Formula  System  Theory  Remark  Hf 4f7/2 BE shift from the substrate signal [eV]  Hf 4f7/2 BE shift from the substrate line (initial-state part only) [eV]  Final-state contribution to the Hf 4f7/2 core-level shift relative to the substrate peak [eV]
amorphous HfO2 with 6.7 F per nm²  surface Hf atom (bonded to 3 O and 3 F; 2.7 Å below the adsorbate-free surface's top heavy atom) beside intact adsorbed N2H4, coverage 0.84 per nm²  r2SCAN ΔSCF on r2SCAN+rVV10 geometries  its lab check passed, but had no case like this; one small patch, and a learned potential made the glass; the surface is metastable, as it has a lower form; a bond of the surface opens; less sure for a transition metal in a compound  0.87  0.63  0.24